DFT results

Crystal, Symmetry, System, Theory, Result
ordered Zr₀.₅Ti₁.₅CSe, P3m1, -, PET-OMat-S (machine-learned potential), B0 153 GPa
Ga₃Fe₃Mn₂, Pmmm, -, PBEsol+DMFT, largest persistent d-electron local moment in the paramagnet 2.799 μ_B; max. instantaneous d moment 3.154 μ_B
ReW₂S₃Se₃, Cm, -, r²SCAN+D3(BJ), formation energy -0.62 eV/atom
Cd2HfTiO6, R3, -3% uniaxial strain along [0001], PBEsol+DMFT, largest persistent d-electron local moment in the paramagnet 0.000 μ_B; max. instantaneous d moment 1.165 μ_B
ordered ZnSn₀.₅Si₀.₅O₃, R3, -, HISS, elastic constant C13 155.3 GPa; elastic constant C33 361.1 GPa; elastic constant C44 112.5 GPa; νH 0.293; polycrystalline P-wave velocity 8.016 km s⁻¹; shear sound speed (polycrystalline) 4.335 km s⁻¹
GaBN₂, P6̄m2, at 1 GPa, HSE06+D3, a-axis length 2.909 Å; unit-cell parameter c 6.937 Å; density 3.545 g cm⁻³; average nearest-neighbor distance ⟨dNN⟩ 1.680 Å; distance from gallium to the closest atom in its first coordination shell 1.680 Å; distance from Ga to its farthest first-shell neighbor 1.680 Å
PdPtNi4B2, Amm2, +0.8% biaxial strain in the (001) plane, PET-OMat-S (machine-learned potential), cell volume per atom 10.7 Å³/atom
In2Sn, Fm-3m, on the lattice of In2Ge, vdW-DF-cx, average Fermi velocity 9.596 10⁵ m/s